Computed values

HSE06 gives a neutral Hf monovacancy (11-fold site) in Bi₂GaHf₆ (P6̄2m) (27-atom supercell, elemental reference states) (remark: doubtful: it includes the strain energy of another functional's geometry) an E_form of 2.11 eV.
PBEsol predicts that a neutral Co-on-Hf antisite defect (next to 12 Co, 3 Cu and 1 Hf) in CuCo₈Hf₃ (R3m) (36-atom supercell, elemental reference states) has an E_form of 2.88 eV.
r2SCAN+D4 predicts that a neutral Al-on-Ga antisite defect (4-fold site) in Al₄Ga₃ZnCa₂ (P4̄m2) (30-atom supercell, elemental reference states) has an E_form of 0.26 eV.
PBEsol predicts that a neutral Ir vacancy in IrNi3Si2 (Pmc21) (24-atom cell, from the pure elements) has an E_form of 1.40 eV.